{"formula": "a-InGaZnO4 (low density, 5.24 g/cc)", "case": "In atom (bonded to 5 O; 3.85 Å from the defect) at an O vacancy holding two H (charge +2; as one H on metal and a hydroxyl; the missing O was bonded to 2 In and 2 Zn; nearest metals Zn at 1.9 Å, Zn at 2.0 Å, In at 2.3 Å, In at 2.7 Å and Ga at 3.5 Å)", "xc": "r2SCAN", "remark": "such values missed their lab check, which had only other elements; a learned potential made the glass; the sign means little, as η is near 1", "quadrupole coupling C_Q of ¹¹⁵In [MHz]": 242, "field-gradient asymmetry η": 0.91}
{"formula": "amorphous multicomponent oxide with In, Ga and Zn cations in a mole ratio of 1:1:2", "case": "In atom (bonded to 6 O; 3.39 Å from the defect) at an O vacancy (charge 0; the missing O was bonded to 1 In, 1 Ga and 2 Zn; nearest metals Ga at 1.7 Å, Zn at 1.7 Å, In at 1.8 Å, Zn at 2.3 Å and In at 3.4 Å)", "xc": "r2SCAN", "remark": "such values missed their lab check, which had only other elements; a learned potential made the glass", "quadrupole coupling C_Q of ¹¹⁵In [MHz]": 362, "field-gradient asymmetry η": 0.63}
{"formula": "amorphous In-Ga-Zn oxide (In:Ga:Zn = 1:4:1)", "case": "In atom (bonded to 6 O; 2.71 Å from the defect) at interstitial H (charge +1; as a hydroxyl; nearest metals Ga at 2.5 Å, In at 2.7 Å, Ga at 2.8 Å, In at 3.1 Å and Ga at 3.2 Å)", "xc": "r2SCAN", "remark": "such values missed their lab check, which had only other elements; a learned potential made the glass", "quadrupole coupling C_Q of ¹¹⁵In [MHz]": 136, "field-gradient asymmetry η": 0.84}
{"formula": "In2O3 (amorphous)", "case": "In atom (bonded to 5 O; 2.68 Å from the defect) at interstitial H (charge -1; as H on metal; nearest metals In at 1.9 Å, In at 1.9 Å, In at 2.7 Å, In at 2.7 Å and In at 3.4 Å)", "xc": "HSE06 on r2SCAN geometries", "remark": "such values missed their lab check, which had only other elements; a learned potential made the glass; usually not the lowest form at this charge; includes a lasting rearrangement of the glass", "quadrupole coupling C_Q of ¹¹⁵In [MHz]": 201}
{"formula": "In-Zn-O in the amorphous phase (In:Zn at. ratio 1:1)", "case": "In atom (bonded to 6 O at 2.07 to 2.31 Å) (the higher in coupling of 2 such), non-defective cell, melt-quench realization 2", "xc": "r2SCAN", "remark": "such values missed their lab check, which had only other elements; a learned potential made the glass", "quadrupole coupling C_Q of ¹¹⁵In [MHz]": 191, "field-gradient asymmetry η": 0.86}
{"formula": "amorphous In-Ga-Zn oxide (In:Ga:Zn = 3:1:2)", "case": "In atom (bonded to 6 O; 2.57 Å from the defect) at interstitial H (charge +1; as a hydroxyl; nearest metals Zn at 2.3 Å, Zn at 2.3 Å, Zn at 2.5 Å, In at 2.6 Å and In at 2.7 Å)", "xc": "r2SCAN", "remark": "such values missed their lab check, which had only other elements; a learned potential made the glass", "quadrupole coupling C_Q of ¹¹⁵In [MHz]": -160, "field-gradient asymmetry η": 0.83}